According to r²SCAN, a (100)-oriented SnRhSr surface [P4/nmm, #129] (thickness t = 13.4 Å) has an electron work function of 3.11 eV.